Simulation summary

At the r2SCAN + spin-orbit coupling level, mobile electrons in Rh$_3$ScC [Pm$\bar{3}$m] (remark: The undoped crystal's own electrons and holes change the coefficient by 10 μV/K or more up to 10²¹ per cm³ at 300 K, up to 10²¹ at 600 K and up to 10²¹ at 900 K, and the second set's often at heavier doping and lower temperature too. Those values, of which some even have their sign reversed, hang on the overlap, and on giving electrons and holes the same relaxation time. r2SCAN can close a real gap. HSE06 gives these bands no gap) shows a peak relaxation-time-normalized power factor at room temperature of 4.2 ×10¹⁰ W/(m K² s), a peak relaxation-time-normalized power factor at 600 K of 14 ×10¹⁰ W/(m K² s) and a peak relaxation-time-normalized power factor at 900 K of 16 ×10¹⁰ W/(m K² s).